{"compound": "Ta at the Σ11 (113)[1-10] symmetric tilt grain boundary of fcc Ir", "system": "one solute per 0.86 nm² of boundary area", "method": "r²SCAN", "remark": "not checked against measurements", "surface binding energy of the solute relative to a substitutional site in bulk Ir, negative for binding, for the site inherited from the cleaved boundary [eV]": 0.63}